Computed values

1. rhombohedral lead orthophosphate: r2SCAN+rVV10 density 7.78 g/cm³, energy above competing phases 5 meV/atom, cohesive energy 5.12 eV/atom [experiment: Pb3(PO4)2 (low-temperature monoclinic, C2/c): density 7.43 g/cm³ (single crystal, X-ray density)]